Simulation summary

With PBEsol, we obtain for Sn2Ge2SeTe3 (space group Cm) (+3% shear, axes [010] and [001]) an energy difference ΔE with respect to the unstrained lattice of 2.694 meV/atom and a shear component of the stress tensor of 1.040 GPa.
With MACE-MPA-0 (machine-learned potential), we obtain for magnesium tantalate (space group P42/mnm) (-3% isotropic strain within the (001) plane) an energy difference ΔE with respect to the unstrained lattice of 22.53 meV/atom and a mean in-plane stress (negative in compression) of -10.57 GPa.
With SevenNet-0 (machine-learned potential), we obtain for cubic lanthanum aluminate (+2% isotropic strain within the (001) plane) an energy difference ΔE with respect to the unstrained lattice of 8.740 meV/atom and a mean in-plane stress (negative in compression) of 6.144 GPa.
With r2SCAN, we obtain for Ba2ZnO3 (space group Immm) (+1% uniaxial strain along [100]) an energy difference ΔE with respect to the unstrained lattice of 0.424 meV/atom and a uniaxial stress σ (positive in tension) of 0.941 GPa.
Calculations on HfGe2 (space group Cmcm) (+1.5% uniaxial strain along [100]) with PET-OMAD-S (machine-learned potential) yield an energy difference ΔE with respect to the unstrained lattice of 1.588 meV/atom and a uniaxial stress σ (positive in tension) of 1.940 GPa.
Calculations on tin(II) bromide (space group Pnma) (uniaxial ε_[001] = +3%, ε⊥ = 0) with rev-vdW-DF2 yield an energy difference ΔE with respect to the unstrained lattice of 1.295 meV/atom and a uniaxial stress σ (positive in tension) of 0.478 GPa.
Calculations on In4Ag5Ni (space group C2/m) (-1.2% isotropic strain within the (001) plane) with PET-OMat-S (machine-learned potential) yield an energy difference ΔE with respect to the unstrained lattice of 1.410 meV/atom and a mean in-plane stress (negative in compression) of -0.862 GPa.
With EAM (force field), we obtain for AuAgMo16 (space group C2/m) (-0.8% uniaxial strain parallel to [100]) an energy difference ΔE with respect to the unstrained lattice of 0.897 meV/atom and a uniaxial stress σ (positive in tension) of -2.263 GPa.
With MACE-MPA-0 (machine-learned potential), we obtain for InGaP2 (space group P3m1) (+3% biaxial strain in the (0001) plane, other dimensions held) an energy difference ΔE with respect to the unstrained lattice of 20.45 meV/atom and a mean in-plane stress (negative in compression) of 4.277 GPa.
Calculations on Pb6CdSTe6 (space group R3m) (-0.5% biaxial strain in the (0001) plane) with GFN1-xTB (tight binding) yield an energy difference ΔE with respect to the unstrained lattice of 0.317 meV/atom and a mean in-plane stress (negative in compression) of -0.345 GPa.
Calculations on Ni3CoMgO8 (space group R-3m) (+3% isotropic strain within the (11-20) plane) with PET-OMAD-S (machine-learned potential) yield an energy difference ΔE with respect to the unstrained lattice of 11.74 meV/atom and a mean in-plane stress (negative in compression) of 5.950 GPa.
Calculations on CdTi2I4 (space group C2/m) (+0.8% isotropic strain within the (001) plane) with PBEsol yield an energy difference ΔE with respect to the unstrained lattice of 0.162 meV/atom and a mean in-plane stress (negative in compression) of 0.331 GPa.
Calculations on rubidium orthosilicate (space group P-1) (-1% uniaxial strain parallel to [100]) with r2SCAN yield an energy difference ΔE with respect to the unstrained lattice of 0.302 meV/atom and a uniaxial stress σ (positive in tension) of -0.448 GPa.
With MACE-MPA-0 (machine-learned potential), we obtain for In4GaAs2Sb3 (space group I-4m2) (uniaxial ε_[100] = +3%, ε⊥ = 0) an energy difference ΔE with respect to the unstrained lattice of 6.946 meV/atom and a uniaxial stress σ (positive in tension) of 2.253 GPa.
Calculations on In8Al2P8BiSb (space group Pm) (+1% isotropic strain within the (010) plane) with PET-OMat-S (machine-learned potential) yield an energy difference ΔE with respect to the unstrained lattice of 1.968 meV/atom and a mean in-plane stress (negative in compression) of 1.098 GPa.
With PET-OMAD-S+D3(BJ) (machine-learned potential), we obtain for tetradymite-type Sb2SeTe2 (-3% (11-20) biaxial strain, out-of-plane dimension fixed) an energy difference ΔE with respect to the unstrained lattice of 19.45 meV/atom and a mean in-plane stress (negative in compression) of -4.188 GPa.
With SevenNet-l3i5 (machine-learned potential), we obtain for rutile VO2 (space group P42/mnm) (-2.4% uniaxial strain along [110]) (remark: doubtful: it relaxed to a cell whose proportions differ from the given one's by over 8%) an energy difference ΔE with respect to the unstrained lattice of 7.247 meV/atom and a uniaxial stress σ (positive in tension) of -9.682 GPa.
With r2SCAN, we obtain for GeSc2S2Te2 (space group Imm2) (+1.5% uniaxial strain along [010], other dimensions held) an energy difference ΔE with respect to the unstrained lattice of 2.288 meV/atom and a uniaxial stress σ (positive in tension) of 1.886 GPa.
With PET-OMat-S (machine-learned potential), we obtain for Ti3AlC2 (space group P63/mmc) (+4.5% shear strain between [1-100] and [0001]) an energy difference ΔE with respect to the unstrained lattice of 8.994 meV/atom and a shear component of the stress tensor of 4.871 GPa.
Calculations on fct PtCo (-1.5% isotropic strain within the (001) plane) with MEAM (force field) yield an energy difference ΔE with respect to the unstrained lattice of 6.202 meV/atom and a mean in-plane stress (negative in compression) of -5.020 GPa.
Calculations on Cu5Ti (space group F-43m) (uniaxial ε_[110] = +1.5%, ε⊥ = 0) with PET-OMAD-S (machine-learned potential) yield an energy difference ΔE with respect to the unstrained lattice of 2.133 meV/atom and a uniaxial stress σ (positive in tension) of 3.596 GPa.
Calculations on Ga7P5Sb2 (space group R3m) (+1.5% isotropic strain within the (10-10) plane) with PBEsol yield an energy difference ΔE with respect to the unstrained lattice of 3.791 meV/atom and a mean in-plane stress (negative in compression) of 2.026 GPa.
With r2SCAN, we obtain for K2ZrTiO6 (space group Cm) (+0.8% uniaxial strain along [100]) an energy difference ΔE with respect to the unstrained lattice of 0.278 meV/atom and a uniaxial stress σ (positive in tension) of 0.828 GPa.
Calculations on Zn2Ni2NbTi (space group P-3m1) (-0.75% isotropic strain within the (0001) plane) with SevenNet-l3i5 (machine-learned potential) yield an energy difference ΔE with respect to the unstrained lattice of 1.303 meV/atom and a mean in-plane stress (negative in compression) of -1.963 GPa.